Calculated properties

Formula & Space group & Case & Method & Remark & Formation energy [eV] \\
\hline
NbRh2Zn & I4/mmm & neutral antisite Rh on the Nb sublattice (Rh_Nb), relative to the pure elements, supercell of 32 atoms & PET-MAD-S 1.6 (machine-learned potential) & doubtful: it relaxed to a cell whose proportions differ from the given one's by over 8% & 1.65 \\